First-principles data

compound  system  functional  remark  log10 of the number of barrier crossings per second per free site from the gas at 1 Torr and 200 °C  log10 of the number of barrier crossings per second per free site from the gas at 1 Torr and 300 °C  log10 of the number of barrier crossings per second per free site from the gas at 1 Torr and 400 °C  log10 of the first-order rate constant in s⁻¹ for barrier crossing from the adsorbed state at 100 °C  log10 of the first-order rate constant in s⁻¹ for barrier crossing from the adsorbed state at 200 °C  log10 of the first-order rate constant in s⁻¹ for barrier crossing from the adsorbed state at 300 °C
Si(100)-(2×1), with one NH2 and one H on each dimer, and every NH2 on the same side of the row  reaction N-H* + AlMe3 → N-AlMe2* + CH4 (first ligand exchange), 1.18 nm² cell  transition-state theory on RPBE//r²SCAN+rVV10  r2SCAN+rVV10 missed its lab check on barriers  -7.7  -6.5  -5.6  1.3  3.7  5.3